First-principles data

Tc incorporated on the Al sublattice in alpha-aluminium oxide (charge 0, spin 1, about C1 symmetry, nucleus: Al with 6 O at 1.85 to 1.99 Å, 3.53 Å from the atom with the most spin) was studied in PBEsol on HSE06 geometries, where its aluminum-27 nuclear quadrupole coupling eQV_zz/h equals -3.65 MHz and its net unpaired spin inside the atomic Voronoi polyhedron equals 0.005 electrons.
an added boron atom in amorphous TiSi (in one cell, at the most stable site, with nearby atoms Si 2.11, Si 2.15, Si 2.19, Ti 2.30, Ti 2.32, Si 2.37, Ti 2.39, Ti 2.47, Ti 2.77 Å away) was studied in r2SCAN (remark: a learned potential made the glass), where its Bader effective charge of B equals -1.68 e, its approximate partial molar volume of boron (per atom) equals 0.9 Å^3 and its largest displacement magnitude among host atoms (on Si) equals 0.19 Å.